DFT results

When the reaction O-SnMe(NMe2)2* + H2O → O-SnMe(NMe2)(OH)* + HNMe2 (co-reactant's ligand exchange; following O-H* + SnMe(NMe2)3 → O-SnMe(NMe2)2* + HNMe2; the grafted Sn is bonded to one O and one OH of the surface) on hydroxylated β-Ga2O3(010), with 5.8 terminal OH and 5.8 bridging OH per nm² (1.37 nm² cell) is calculated with r²SCAN+rVV10, the transition-state interatomic distance of the Sn–O bond made in the reaction is 2.78 Å, the transition-state interatomic distance of the H–O bond made in the reaction is 1.34 Å, the transition-state interatomic distance of the H–N bond made in the reaction is 1.66 Å, the TS bond length of the shorter of the two O–H bonds that are cleaved is 1.01 Å, the TS bond length of the longer of the two O–H bonds that are cleaved is 1.09 Å and the TS bond length of the Ga–N bond that is cleaved is 3.26 Å.